Within r²SCAN, a neutral missing aluminum atom in AlSrGeH [P3m1, trigonal] (36-atom simulation cell) is found to have an average nearest-neighbor outward relaxation at the defect site of 1.008 Å and a max. displacement of host atoms of 1.008 Å. A neutral missing oxygen atom (next to 2 Cr and 1 Ta) in chromium tantalate (CrTaO4) [Cmmm, orthorhombic] (24-atom simulation cell) was studied in GGA-PBEsol, where its electronic density of states near the Fermi level (within about 0.4 eV) equals 0.162 states/eV per atom, its spin polarisation near the Fermi level equals 49.26 %, its net spin magnetization integrated over the cell equals 13.68 μB and its maximum spin magnetic moment on a single atom equals 3.037 μB.